Calculated properties

SnSi4C5 [P3m1], +0.75% biaxial strain in the (0001) plane | GFN1-xTB (tight binding) | effective mass of electrons: 0.59 m0
Fe3TlSe3 [P63/m], no spin | LDA (remark: doubtful: it includes the strain energy of another functional's geometry) | ΔE relative to the FM-initialized calculation: 190.8 meV per Fe atom
monoclinic SnGe3Si2N8 [#6], +1.6% uniaxial strain along [100] | MACE-MPA-0 (machine-learned potential) | strain energy per atom: 1.414 meV/atom | tension-positive uniaxial stress: 2.255 GPa
monoclinic Cs2PdI2F4 [#12], +1% uniaxial strain along [010] | PBE (remark: doubtful) | hole conductivity effective mass (directional harmonic mean): 0.220 m0
CdI2-type SiS2 | HSE06@PBE | calculated minimum direct band gap: 2.842 eV
tetragonal Fe3Co2Mn [#123] | optB88-vdW | magnetization M: 1.96 Bohr magnetons per atom
rhombohedral LiScF4 [#166], +3% shear strain between [0001] and [1-100] | LAK (remark: doubtful) | effective mass of electrons: 7.41 m0
NaLiGa2Se4 [C2221], +1.5% uniaxial strain along [010], other dimensions held | PBEsol | mean nearest-neighbour distance: 2.470 Å | min. Li–1NN distance: 2.563 Å | longest Li–X distance (X = first-shell neighbor): 2.660 Å
Hf4CN3 [Cmmm], -1.5% uniaxial strain along [010] | PET-OMat-S (machine-learned potential) | strain energy per atom: 4.228 meV/atom | tension-positive uniaxial stress: -7.740 GPa
wurtzite BN, +1% uniaxial strain along [0001] | non-SCC DFTB (tight binding) | strain energy per atom: 1.320 meV/atom | tension-positive uniaxial stress: 6.508 GPa
tetragonal PbSnCdSe3 [#107] | PBEsol | E_f: -0.46 eV atom⁻¹
fcc Ag, +1.2% uniaxial strain along [110] | PBE | strain energy per atom: 0.533 meV/atom | tension-positive uniaxial stress: 0.906 GPa